| Formula | Space group | Case | Method | Surface energy σ [J/m^2] |
|---|---|---|---|---|
| InGa4P5 | R3m | (11-20) surface, 5.9 Å film | PBEsol | 0.85 |